Calculated properties

At the r²SCAN+U level, VCo2Li3O6 (C2, no. 5) shows a formation energy of -2.0 eV/atom.
At the r²SCAN+rVV10 level, elpasolite YNaRb2F6 shows a magnetic moment of 0.0 μB/atom.
According to r²SCAN+rVV10, V2TlCl5 (P21/m, no. 11) has a density of 4.34 g/cm³, an energy above competing phases of 46 meV/atom and a cohesive energy of 3.95 eV/atom.
According to r2SCAN meta-GGA, Sc2EuCaO5 (Cmcm, no. 63) has a volume of 13 Å³/atom.
At the DD-RSH-CAM with spin-orbit coupling level, montroydite (HgO) (Pnma, no. 62) shows a calculated excess of the least direct gap over the band gap by DD-RSH-CAM of 0.00 eV.
According to DFT (PBE), PtSmSi (P63/mmc, no. 194) has a density of 9.83 g/cm³, an energy above competing phases of 31 meV/atom and a states at Fermi level of 0.86 per eV per atom.
At the DFT (PBE) level, LiSc7Mg2 (P-6m2) shows a volume of 24 Å³/atom.
According to r2SCAN meta-GGA, IrUPN (R-3m, no. 166) (remark: the magnetic order is undecided) has a largest atomic moment of 1.08 μB, a magnetisation of 0.23 T and a lead of parallel spins over the best other order of 3 meV per magnetic atom.
According to r²SCAN+rVV10, SnSrS3 (Pnma, no. 62) has a magnetic moment of 0.0 μB/atom.
At the r²SCAN+rVV10 level, TiRbCl3 (Cmcm, no. 63) shows a largest atomic moment of 1.34 μB, a magnetisation of 0.00 T and a lead of parallel spins over the best other order of -189 meV per magnetic atom.
At the r2SCAN meta-GGA level, CrLaSe3 (Pnma, no. 62) shows a largest atomic moment of 2.94 μB, a magnetisation of 0.00 T and a lead of parallel spins over the best other order of -2 meV per magnetic atom.
According to r²SCAN+U, FeMn2F6 (P42/mnm, no. 136) has a largest altermagnetic splitting of 0.26 eV, a mean altermagnetic splitting of 0.056 eV and a lead of the best altermagnetic order over the best other of 6.3 meV per magnetic atom.